Calculated properties

r2SCAN+rVV10 predicts that the etch step *Hf + *NH2 + HI(g) → *Hf-I + NH3(g) (HI turning NH2 into NH3) on aminated monoclinic HfO₂(001), with 3.8 bridging NH₂ and 3.8 bridging OH per nm² (A = 1.06 nm² per surface cell) (remark: the surface is metastable, as it has a lower form) has a d_Hf-I (new bond, product) of 3.01 Å.